A (111) slab of Y₄IrIn [F4̄3m] (terminated by 3 Y, with In beneath) was studied in r²SCAN, where its work function equals 3.04 eV.
Within r²SCAN, a (110) slab of Ni₃VTe₂Se₂ [Cmm2] (Te-terminated, with Se beneath) is found to have a work function of 5.08 eV.
Within r²SCAN, a (001) slab of ScZr₂N₂ [Immm] (N-terminated, with Zr beneath) is found to have a work function of 2.98 eV.
A (101̄2) slab of LaAuSn [P6₃mc] (Au-terminated, with Sn and 2 La beneath) was studied in r²SCAN, where its work function equals 3.35 eV.
Within r²SCAN, a (130) slab of Ti₃GeC [Cmcm] (Ge-terminated, with 3 Ti beneath) is found to have a work function of 4.20 eV.
A (0001) slab of LaY₂Cu₂Al₇ [R3̄m] (LaCu₂-terminated, with 3 Al beneath) was studied in r²SCAN, where its work function equals 3.36 eV.
Within r²SCAN, a (010) slab of Y₂ScIrGa₃Ge₂ [Amm2] (Y-terminated, with Ge beneath) is found to have a work function of 3.15 eV.
The (110) surface of AuBe12 [I4/mmm] (ending in 2 Be over 2 Be and AuBe2) was studied in r²SCAN, where its work function equals 4.64 eV.
The (0001) surface of Hf3Zr3GaSb2 [P-62m] (ending in Hf3Sb2 over Zr3Ga) was studied in r²SCAN, where its work function equals 3.99 eV.
Within r²SCAN, a (100) slab of ZrFeP [Pnma] (terminated by a half-occupied layer of Zr, with Zr beneath) is found to have a work function of 3.32 eV.
A (011̄2) slab of Ca₂RhZn₃ [R3̄m] (Ca-terminated, with RhZn beneath) was studied in r²SCAN, where its work function equals 2.57 eV.
A (001) slab of Sc₂RuSi₂ [C2/m] (Sc-terminated, with Si beneath) was studied in r²SCAN, where its work function equals 3.74 eV.
Within r²SCAN, the (0001) surface of IrGe4 [P3121] (ending in 2 Ge over Ge) is found to have a work function of 4.83 eV.
A (001) slab of Y₄GaCBi [Cmcm] (Y₂GaCBi-terminated, with 2 Y beneath) was studied in r²SCAN, where its work function equals 3.38 eV.
Within r²SCAN, a (0001) slab of Mn₂Ge [P6̄2m] (Mn₃Ge₂-terminated, with Mn₃Ge beneath) is found to have a work function of 4.39 eV.
Within r2SCAN+rVV10, the (10-1) surface of HgIn4Te2Se [P2/m] (ending in In over HgTe) is found to have a work function of 4.16 eV.
Within r2SCAN+rVV10, a (110) slab of Ba₆Bi₃O [Cmc2₁] (Ba-terminated, with Bi and Ba beneath) is found to have a work function of 2.61 eV.
A (001) slab of Ca₄AuSn₃ [P4/mmm] (terminated by a half-occupied layer of Ca, with Au beneath) was studied in r²SCAN, where its work function equals 2.55 eV.
Within r²SCAN, a (011̄2) slab of Ba₂Cu₂IrO₆ [R3̄m] (BaO-terminated, with Cu beneath) is found to have a work function of 2.94 eV.
A (110) slab of TmMn₁₂ [I4̄m2] (terminated by 2 Mn, with 2 Mn and 2 Mn beneath) was studied in r²SCAN, where its work function equals 4.07 eV.
The (100) surface of CaCu4Al8 [I4/mmm] (ending in Al over Al and 4 Cu) was studied in r²SCAN, where its work function equals 4.30 eV.
Within r²SCAN, a (101) slab of Ba₃Sc₂O₇ [I4/mmm] (O-terminated, with Ba and O beneath) is found to have a work function of 4.72 eV.
Within r²SCAN, a (0001) slab of Sc₃IrZn₃Ge₂ [P6̄2m] (Zn₃Ge₂-terminated, with Sc₃Ir beneath) is found to have a work function of 4.73 eV.
Within r²SCAN, a (111) slab of epsilon-FeSi-type nickel monosilicide (Ni-terminated, with 3 Si beneath) is found to have a work function of 4.52 eV. Measurements on NiSi (Pnma) find a work function of 4.84 eV.
Within r2SCAN+rVV10, the (11-1) surface of SnMoO2 [C2/m] (ending in O over SnMo) is found to have a work function of 3.61 eV.
A (0001) slab of HfCrC [P6̄2m] (Hf₃C-terminated, with Cr₃C₂ beneath) was studied in r²SCAN, where its work function equals 3.73 eV.
Within r²SCAN, a (010) slab of Ca₂Rh₅B₄ [Fmmm] (terminated by a half-occupied layer of Ca₂Rh, with 2 B beneath) is found to have a work function of 3.15 eV.
Within r2SCAN+rVV10, a (110) slab of AgTe₃ [Im3̄m] (AgTe-terminated, with 2 Te beneath) is found to have a work function of 4.50 eV.
The (001) surface of Sc2SbTe [P4/mmm] (ending in ScSb over ScTe) was studied in r2SCAN+rVV10, where its work function equals 3.87 eV.
The (001) surface of Ni5O4(AsO4)2 [C2/m] (ending in 3 O over 3 Ni) was studied in r²SCAN, where its work function equals 7.27 eV.
Within r²SCAN, a (110) slab of L12 CoPt₃ (terminated by a half-occupied layer of CoPt, with 2 Pt beneath) is found to have a work function of 5.09 eV.
A (110) slab of SmOs₄B₄ [P4₂/n] (B-terminated, with Os beneath) was studied in r²SCAN, where its work function equals 5.23 eV.